{"compound": "one oxygen atom on suspended monolayer 1H-MoS2 with a single top-side sulfur vacancy", "method": "transition-state theory on r2SCAN+rVV10", "remark": "not checked against measurements; bonds of the sheet break open; the guest pulls one of the sheet's atoms from its place; assumes that the spin changes freely; rough, by a factor of ten or more; no tunnelling", "log₁₀ of the TST rate in s⁻¹ for crossing the sheet, starting where a guest arriving from above lands, 25 °C": -94.8, "log10 of the prefactor for crossing the barrier through the sheet in s⁻¹ (from where it lands from above, 25 °C)": 13.0, "log₁₀ of the TST rate in s⁻¹ for crossing the sheet, starting where a guest arriving from above lands, 400 °C": -34.8, "log10 of the prefactor for crossing the barrier through the sheet in s⁻¹ (from where it lands from above, 400 °C)": 13.0}
{"compound": "one S atom on free-standing monolayer h-BN with a four-atom hole (one N and its three neighbours) whose 6 rim atoms are replaced by O", "method": "transition-state theory on RPBE-D3(0) on r2SCAN+rVV10 geometries", "remark": "not checked against measurements; a lower path may be missing; the atom probably desorbs more easily than it passes; rough, by a factor of ten or more; no tunnelling", "log10 of the rate constant in s⁻¹ for crossing the barrier through the sheet from the landing site at 25 °C": -11.0, "log10 of the rate constant in s⁻¹ for crossing the barrier through the sheet from the landing site at 400 °C": 1.2}